Computed values

According to PBE, Nb6V7 (R-3m) has a spin polarization of the current (negative for minority spin) of 0.0 %.
According to PBEsol, Os$_2$Be (I4/mmm) has a spin polarization of the current (negative for minority spin) of 0.0 %.
According to r2SCAN, Ba3Ni2As2H4 (I4/mmm) has a spin polarization of the current (negative for minority spin) of 0.0 %, a smallest unscreened plasma frequency for any polarisation direction of 0.16 eV, an ω$_p$ (maximum over directions) of 3.68 eV, a resistivity–mean free path product of 26.8 10⁻¹⁶ Ω m², a resistivity times electron mean free path along the axis where the product is smallest of 17.9 10⁻¹⁶ Ω m² and a root-mean-square Fermi speed ⟨v_F²⟩^(1/2) of 4.81 10⁵ m/s.
At the PBEsol level, Ni$_3$P (R3) shows a spin polarization of the current (negative for minority spin) of 0.0 %.
According to r²SCAN+rVV10, Pd$_3$S (Cmcm) has a spin polarization of the current (negative for minority spin) of 0.0 %, a root-mean-square Fermi speed ⟨v_F²⟩^(1/2) of 4.31 10⁵ m/s, a smallest unscreened plasma frequency for any polarisation direction of 2.02 eV, a resistivity–mean free path product of 31.5 10⁻¹⁶ Ω m², a resistivity times electron mean free path along the axis where the product is smallest of 19.6 10⁻¹⁶ Ω m² and a resistivity–mean free path product along the least favorable axis of 49.9 10⁻¹⁶ Ω m².
At the PBEsol level, Ta$_2$MoBC$_2$ (Cmcm) shows a spin polarization of the current (negative for minority spin) of 0.0 % and a plasma frequency anisotropy (ω$_p$,max − ω$_p$,min) of 2.63 eV.
At the r²SCAN+rVV10 level, Ba$_2$AcAu$_3$Si$_3$ (Amm2) shows a spin polarization of the current (negative for minority spin) of 0.0 %, a root-mean-square Fermi speed ⟨v_F²⟩^(1/2) of 4.37 10⁵ m/s, a smallest unscreened plasma frequency for any polarisation direction of 2.36 eV, a resistivity–mean free path product of 24.3 10⁻¹⁶ Ω m², a resistivity times electron mean free path along the axis where the product is smallest of 16.9 10⁻¹⁶ Ω m² and a resistivity–mean free path product along the least favorable axis of 33.7 10⁻¹⁶ Ω m².
At the r²SCAN+rVV10 level, CsGa$_7$ (R$\bar{3}$m) shows a spin polarization of the current (negative for minority spin) of 0.0 %, a root-mean-square Fermi speed ⟨v_F²⟩^(1/2) of 4.88 10⁵ m/s, a smallest unscreened plasma frequency for any polarisation direction of 0.94 eV, a resistivity–mean free path product of 48.7 10⁻¹⁶ Ω m², a resistivity times electron mean free path along the axis where the product is smallest of 35.2 10⁻¹⁶ Ω m² and a resistivity–mean free path product along the least favorable axis of 208.6 10⁻¹⁶ Ω m².
At the r2SCAN level, TaSeS (P3m1) shows a spin polarization of the current (negative for minority spin) of 0.0 %, a smallest unscreened plasma frequency for any polarisation direction of 2.34 eV, an ω$_p$ (maximum over directions) of 5.43 eV, a resistivity–mean free path product of 13.8 10⁻¹⁶ Ω m², a resistivity times electron mean free path along the axis where the product is smallest of 10.4 10⁻¹⁶ Ω m² and a resistivity–mean free path product along the least favorable axis of 41.1 10⁻¹⁶ Ω m².
According to r2SCAN, Ru$_2$MnGe (Fm$\bar{3}$m) has a spin polarization of the current (negative for minority spin) of 0.0 %, a smallest unscreened plasma frequency for any polarisation direction of 3.77 eV, an ω$_p$ (maximum over directions) of 3.77 eV, a resistivity–mean free path product of 13.7 10⁻¹⁶ Ω m², a resistivity times electron mean free path along the axis where the product is smallest of 13.7 10⁻¹⁶ Ω m² and a resistivity–mean free path product along the least favorable axis of 13.7 10⁻¹⁶ Ω m².
According to PBE, Zr$_3$Mo$_3$As$_2$P (P$\bar{6}$2m) has a spin polarization of the current (negative for minority spin) of 0.0 %.
According to r2SCAN, ThGeSb (P4/nmm) has a spin polarization of the current (negative for minority spin) of 0.0 %, a smallest unscreened plasma frequency for any polarisation direction of 2.11 eV, an ω$_p$ (maximum over directions) of 5.28 eV, a resistivity–mean free path product of 17.5 10⁻¹⁶ Ω m², a resistivity times electron mean free path along the axis where the product is smallest of 12.6 10⁻¹⁶ Ω m² and a resistivity–mean free path product along the least favorable axis of 80.4 10⁻¹⁶ Ω m².
According to r2SCAN, In$_4$NbMoS$_4$ (P$\bar{6}$m2) has a spin polarization of the current (negative for minority spin) of 0.0 %.
According to r²SCAN+rVV10, La$_3$Ge$_4$Br (P$\bar{4}$m2) has a spin polarization of the current (negative for minority spin) of 0.0 %, a root-mean-square Fermi speed ⟨v_F²⟩^(1/2) of 3.65 10⁵ m/s, a smallest unscreened plasma frequency for any polarisation direction of 0.47 eV, a resistivity–mean free path product of 69.7 10⁻¹⁶ Ω m², a resistivity times electron mean free path along the axis where the product is smallest of 47.9 10⁻¹⁶ Ω m² and a resistivity–mean free path product along the least favorable axis of 757.8 10⁻¹⁶ Ω m².
According to r2SCAN, 4Hb-TaS$_2$ (P6$_3$/mmc) has a spin polarization of the current (negative for minority spin) of 0.0 %, a smallest unscreened plasma frequency for any polarisation direction of 1.09 eV, an ω$_p$ (maximum over directions) of 4.25 eV, a resistivity–mean free path product of 17.1 10⁻¹⁶ Ω m², a resistivity times electron mean free path along the axis where the product is smallest of 11.8 10⁻¹⁶ Ω m² and a resistivity–mean free path product along the least favorable axis of 178.5 10⁻¹⁶ Ω m².
At the r2SCAN level, Zr$_3$Cd (Pm$\bar{3}$m) shows a spin polarization of the current (negative for minority spin) of 0.0 %, a smallest unscreened plasma frequency for any polarisation direction of 3.25 eV, an ω$_p$ (maximum over directions) of 3.25 eV, a resistivity–mean free path product of 18.4 10⁻¹⁶ Ω m², a resistivity times electron mean free path along the axis where the product is smallest of 18.4 10⁻¹⁶ Ω m² and a resistivity–mean free path product along the least favorable axis of 18.4 10⁻¹⁶ Ω m².
At the r2SCAN level, Ba$_5$Ge$_3$ (I4/mcm) shows a spin polarization of the current (negative for minority spin) of 0.0 %, a smallest unscreened plasma frequency for any polarisation direction of 0.85 eV, an ω$_p$ (maximum over directions) of 1.50 eV, a resistivity–mean free path product of 92.6 10⁻¹⁶ Ω m², a resistivity times electron mean free path along the axis where the product is smallest of 74.0 10⁻¹⁶ Ω m² and a resistivity–mean free path product along the least favorable axis of 186.7 10⁻¹⁶ Ω m².
At the r2SCAN level, NaMo6Se8 (R-3) shows a spin polarization of the current (negative for minority spin) of 0.0 %, a smallest unscreened plasma frequency for any polarisation direction of 1.08 eV, an ω$_p$ (maximum over directions) of 1.46 eV, a resistivity–mean free path product of 48.5 10⁻¹⁶ Ω m², a resistivity times electron mean free path along the axis where the product is smallest of 41.6 10⁻¹⁶ Ω m² and a resistivity–mean free path product along the least favorable axis of 72.5 10⁻¹⁶ Ω m².
At the r²SCAN+rVV10 level, Sr$_2$Ni$_5$Si$_3$ (P$\bar{3}$m1) shows a spin polarization of the current (negative for minority spin) of 0.0 %, a root-mean-square Fermi speed ⟨v_F²⟩^(1/2) of 5.83 10⁵ m/s, a smallest unscreened plasma frequency for any polarisation direction of 0.29 eV, a resistivity–mean free path product of 12.0 10⁻¹⁶ Ω m², a resistivity times electron mean free path along the axis where the product is smallest of 8.0 10⁻¹⁶ Ω m² and an ω$_p$ (maximum over directions) of 6.24 eV.
According to r2SCAN, AgO (P4$_2$/mmc) has a spin polarization of the current (negative for minority spin) of 0.0 %, a smallest unscreened plasma frequency for any polarisation direction of 2.95 eV, an ω$_p$ (maximum over directions) of 4.02 eV, a resistivity–mean free path product of 17.7 10⁻¹⁶ Ω m², a resistivity times electron mean free path along the axis where the product is smallest of 12.7 10⁻¹⁶ Ω m² and a resistivity–mean free path product along the least favorable axis of 22.0 10⁻¹⁶ Ω m².
At the r²SCAN+rVV10 level, BaGe (Cmcm) shows a spin polarization of the current (negative for minority spin) of 0.0 %, a root-mean-square Fermi speed ⟨v_F²⟩^(1/2) of 4.03 10⁵ m/s, a smallest unscreened plasma frequency for any polarisation direction of 0.94 eV, a resistivity–mean free path product of 71.1 10⁻¹⁶ Ω m², a resistivity times electron mean free path along the axis where the product is smallest of 42.4 10⁻¹⁶ Ω m² and a resistivity–mean free path product along the least favorable axis of 182.3 10⁻¹⁶ Ω m².
According to r²SCAN+rVV10, Y$_3$RuI$_3$ (P2$_1$/m) has a spin polarization of the current (negative for minority spin) of 0.0 %, a root-mean-square Fermi speed ⟨v_F²⟩^(1/2) of 1.81 10⁵ m/s, a smallest unscreened plasma frequency for any polarisation direction of 0.38 eV, a resistivity–mean free path product of 140.9 10⁻¹⁶ Ω m², a resistivity times electron mean free path along the axis where the product is smallest of 62.6 10⁻¹⁶ Ω m² and a resistivity–mean free path product along the least favorable axis of 452.9 10⁻¹⁶ Ω m².
According to r²SCAN+rVV10, Na2LaPdBi4 (P4/nmm) has a spin polarization of the current (negative for minority spin) of 0.0 %, a root-mean-square Fermi speed ⟨v_F²⟩^(1/2) of 7.73 10⁵ m/s, a smallest unscreened plasma frequency for any polarisation direction of 1.61 eV, a resistivity–mean free path product of 19.1 10⁻¹⁶ Ω m², a resistivity times electron mean free path along the axis where the product is smallest of 13.5 10⁻¹⁶ Ω m² and a resistivity–mean free path product along the least favorable axis of 116.5 10⁻¹⁶ Ω m².
At the r2SCAN level, NaSn$_2$As$_2$ (R$\bar{3}$m) shows a spin polarization of the current (negative for minority spin) of 0.0 %, a smallest unscreened plasma frequency for any polarisation direction of 1.85 eV, an ω$_p$ (maximum over directions) of 2.98 eV, a resistivity–mean free path product of 35.4 10⁻¹⁶ Ω m², a resistivity times electron mean free path along the axis where the product is smallest of 29.4 10⁻¹⁶ Ω m² and a resistivity–mean free path product along the least favorable axis of 60.6 10⁻¹⁶ Ω m².
At the r²SCAN+rVV10 level, HgPt$_2$Te$_2$ (R$\bar{3}$m) shows a spin polarization of the current (negative for minority spin) of 0.0 %, a root-mean-square Fermi speed ⟨v_F²⟩^(1/2) of 7.70 10⁵ m/s, a smallest unscreened plasma frequency for any polarisation direction of 4.75 eV, a resistivity–mean free path product of 12.5 10⁻¹⁶ Ω m², a resistivity times electron mean free path along the axis where the product is smallest of 11.0 10⁻¹⁶ Ω m² and a resistivity–mean free path product along the least favorable axis of 16.9 10⁻¹⁶ Ω m².
At the r²SCAN+rVV10 level, Pd$_3$Tl$_2$Bi (P6/mmm) shows a spin polarization of the current (negative for minority spin) of 0.0 %, a root-mean-square Fermi speed ⟨v_F²⟩^(1/2) of 6.58 10⁵ m/s, a smallest unscreened plasma frequency for any polarisation direction of 4.68 eV, a resistivity–mean free path product of 11.8 10⁻¹⁶ Ω m², a resistivity times electron mean free path along the axis where the product is smallest of 8.7 10⁻¹⁶ Ω m² and a resistivity–mean free path product along the least favorable axis of 14.3 10⁻¹⁶ Ω m².
At the PBE level, ScReB2 (Pnma) shows a spin polarization of the current (negative for minority spin) of 0.0 %.
At the PBEsol level, La$_4$Ac$_2$B$_2$N$_7$ (C2/m) shows a spin polarization of the current (negative for minority spin) of 0.0 % and a plasma frequency ratio (largest/intermediate) of 2.0.
According to r2SCAN, Hf$_2$SeBr$_5$ (Amm2) has a spin polarization of the current (negative for minority spin) of 0.0 %, a smallest unscreened plasma frequency for any polarisation direction of 0.13 eV, a ħω_p,max (r2SCAN) of 3.47 eV, a resistivity–mean free path product of 74.3 10⁻¹⁶ Ω m², a resistivity times electron mean free path along the axis where the product is smallest of 24.8 10⁻¹⁶ Ω m² and a root-mean-square Fermi speed ⟨v_F²⟩^(1/2) of 6.11 10⁵ m/s.
According to r²SCAN+rVV10, LiCaSi2 (Pnma) has a spin polarization of the current (negative for minority spin) of 0.0 %, a root-mean-square Fermi speed ⟨v_F²⟩^(1/2) of 4.33 10⁵ m/s, a smallest unscreened plasma frequency for any polarisation direction of 2.12 eV, a resistivity–mean free path product of 27.0 10⁻¹⁶ Ω m², a resistivity times electron mean free path along the axis where the product is smallest of 15.9 10⁻¹⁶ Ω m² and a resistivity–mean free path product along the least favorable axis of 46.7 10⁻¹⁶ Ω m².
According to r2SCAN, ScIrGe (Ima2) has a spin polarization of the current (negative for minority spin) of 0.0 %, a smallest unscreened plasma frequency for any polarisation direction of 1.08 eV, an ω$_p$ (maximum over directions) of 5.00 eV, a resistivity–mean free path product of 23.1 10⁻¹⁶ Ω m², a resistivity times electron mean free path along the axis where the product is smallest of 9.4 10⁻¹⁶ Ω m² and a resistivity–mean free path product along the least favorable axis of 133.6 10⁻¹⁶ Ω m².
According to r2SCAN, Mn$_2$FeNi$_2$ (I4/mmm) has a spin polarization of the current (negative for minority spin) of 0.0 %, a smallest unscreened plasma frequency for any polarisation direction of 3.58 eV, an ω$_p$ (maximum over directions) of 4.55 eV, a resistivity–mean free path product of 10.9 10⁻¹⁶ Ω m², a resistivity times electron mean free path along the axis where the product is smallest of 9.5 10⁻¹⁶ Ω m² and a resistivity–mean free path product along the least favorable axis of 15.9 10⁻¹⁶ Ω m².